Simulation summary

With optPBE-vdW, we obtain for the neutral Hg_{i} defect in CsHg2InTe4 (space group I222) (32-atom cell, from the pure elements) (remark: doubtful: it includes the strain energy of another functional's geometry) a formation energy of -0.1 eV.
Calculations on the neutral V_{Pd} defect (site 2 of 4) in Pd13Tl9 (space group P-3m1) (44-atom cell, Tl-rich) with GGA-PBEsol yield a formation energy of 0.6 eV.
Calculations on a neutral Ti-on-W antisite in TiWB2 (space group Pmc21) (32-atom cell, from the pure elements) with PET-MAD-S 1.6 (machine-learned potential) yield a formation energy of -0.8 eV.
Calculations on the neutral F_{i} defect in Rb4KF5 (space group Immm) (30-atom cell, from the pure elements) with DFT-LDA (remark: doubtful: it includes the strain energy of another functional's geometry) yield a formation energy of -0.1 eV.
Calculations on the neutral H_{i} defect in TaNb2 (space group Cmmm) (24-atom cell, Ta-rich) with r2SCAN+SOC (remark: doubtful: it includes the strain energy of another functional's geometry) yield a formation energy of -0.5 eV.
With optPBE-vdW, we obtain for the neutral Ge_{i} defect in Sr3Cu2Ge3 (space group Cmcm) (32-atom cell, from the pure elements) (remark: doubtful: it includes the strain energy of another functional's geometry) a formation energy of 0.3 eV.
With rev-vdW-DF2, we obtain for a neutral N vacancy (next to 4 Hf, 1 Ti and 1 Zr) in Hf3Zr3Ti2N8 (space group Cm) (48-atom cell, from the pure elements) (remark: doubtful: it includes the strain energy of another functional's geometry) a formation energy of 3.9 eV.
Calculations on a neutral W-on-Al antisite (next to 6 Al and 6 V) in V3WAl2C2 (space group P3m1) (32-atom cell, from the pure elements) with GGA-PBEsol yield a formation energy of 1.6 eV.
With r²SCAN, we obtain for the neutral V_{Ti} defect (site 4 of 5) in Ti5NbC3N3 (space group P3m1) (48-atom cell, from the pure elements) a formation energy of 5.3 eV.
Calculations on a neutral Al vacancy (6-fold site) in La3NiAl5 (space group P31m) (27-atom cell, from the pure elements) with MACE-MPA-0 (machine-learned potential) yield a formation energy of 1.9 eV.
With mBEEF, we obtain for the neutral O_{i} defect in In5AlN5As (space group P1) (24-atom cell, from the pure elements) (remark: doubtful: it includes the strain energy of another functional's geometry) a formation energy of -0.8 eV.
With PET-OMat-S+D3(BJ) (machine-learned potential), we obtain for the neutral Ag_{Zn} defect in Ag2ZnCl4 (space group I-4) (35-atom cell, from the pure elements) a formation energy of 2.4 eV.